Simulation summary

| formula | space group | method | remark | result |
|---|---|---|---|---|
| SnTiAu2 | P4/mmm, tetragonal | r2SCAN meta-GGA | - | average Bader volume of Au 21.2 Å3; average Bader volume of Ti 11.2 Å3; average Bader volume of Sn 19.9 Å3 |
| GaZnAg2Ca | Imm2, orthorhombic | r2SCAN meta-GGA | - | lightness in the CIE L*a*b* color space 91; colour parameter a* -5; CIELAB yellow-blue coordinate b* 8; C* value in CIELAB color space 9 |
| Ag4In5 | C2/m | r2SCAN meta-GGA | - | (ρλ)_max (worst transport axis) 15.3 ×10⁻¹⁶ Ω m² |
| C10H8Br2N2Pd | C2/c | r2SCAN+rVV10 | - | effective mass of electrons 4.10 m₀ |
| V2Ti | I4/mmm, tetragonal | r2SCAN meta-GGA | With all its spins parallel, the crystal lies 99 meV per spin above this order in r2SCAN, which is far less than in the model. So its spins don't follow the model, and none of these values can be relied on | Curie-Weiss temperature θ_CW -1130 K |
| silver tetraiodozincate | I-42m, tetragonal | r2SCAN shifted to the HSE06 gap+SOC | - | lowest photon energy with direct absorption coefficient α_dir ≥ 1 μm⁻¹ 3.01 eV; computed absorption onset energy minus bandgap 0.08 eV; lowest photon energy with direct absorption coefficient α_dir ≥ 10 μm⁻¹ 4.08 eV; coefficient of direct absorption for 589 nm light 0.00 per μm; η_max of an ideal 0.5 μm thick solar cell (direct transitions only) 4.5 % |
| CaPdPtGa2 | P4/nmm | r2SCAN meta-GGA | - | N(E_F) 0.53 per eV per atom |
| ScHfZnGa | F-43m | r2SCAN meta-GGA | - | number of electrons in occupied 3d states per Sc atom 2.0; DOS-weighted average of E − E_F over occupied Sc 3d states -1.84 eV; number of electrons in occupied 5d states per Hf atom 3.4; DOS-weighted average of E − E_F over occupied Hf 5d states -2.15 eV; number of electrons in occupied 3d states per Zn atom 9.9; DOS-weighted average of E − E_F over occupied Zn 3d states -7.60 eV |
| Cu8Au2Ga | P-1 | r2SCAN meta-GGA | - | density of states at the Fermi energy including spin-orbit interaction 0.29 per eV per atom |
| Ag2CdGeS4 | Pmn21 | r2SCAN meta-GGA | - | elastic constant C11 77.2 GPa; elastic constant C12 47.1 GPa; elastic constant C13 40.3 GPa; elastic constant C22 80.7 GPa; elastic constant C23 49.6 GPa; elastic constant C33 100 GPa |
| GeAt2 | R-3m, rhombohedral | HSE06 hybrid DFT | - | computed electronic band gap 1.76 eV |
| CuY2O4 | I4/mmm, tetragonal | r2SCAN+U | - | average Bader volume of Y 12.2 Å3; average Bader volume of Cu 11.2 Å3; average Bader volume of O 12.6 Å3 |
| ordered SrGa1.5Al0.5 | Fmmm, orthorhombic | r2SCAN meta-GGA | - | plasma frequency 3.65 eV; Fermi-surface rms average of v_F 5.72 ×10⁵ m/s; ρ_0λ product 22.3 ×10⁻¹⁶ Ω m²; ω_p,min 2.65 eV; maximum plasma frequency 4.08 eV; resistivity × MFP along the best axis 18.4 ×10⁻¹⁶ Ω m² |
| SnInSrBa | Amm2, orthorhombic | r2SCAN meta-GGA | - | Ba 5d partial density of states at the Fermi level per eV per Ba atom 0.47; Sr 4d partial density of states at the Fermi level per eV per Sr atom 0.30; In 5s partial density of states at the Fermi level per eV per In atom 0.014; In 5p partial density of states at the Fermi level per eV per In atom 0.66; Sn 5s partial density of states at the Fermi level per eV per Sn atom 0.001; Sn 5p partial density of states at the Fermi level per eV per Sn atom 0.18 |
| CaPd3Sb | Imma | r2SCAN meta-GGA | - | plasma frequency 3.57 eV; Fermi-surface rms average of v_F 6.00 ×10⁵ m/s; ρ_0λ product 25.4 ×10⁻¹⁶ Ω m²; ω_p,min 2.59 eV; maximum plasma frequency 4.06 eV; resistivity × MFP along the best axis 21.4 ×10⁻¹⁶ Ω m² |
| thortveitite-type Sc2Ge2O7 | C2/m | r2SCAN+SOC | - | valence-band spin splitting 0.00 meV; α (VB spin splitting) 0.00 eV Å; conduction-band spin splitting Δ_c 0.00 meV; coefficient α of the linear-in-k spin splitting in the conduction band 0.00 eV Å |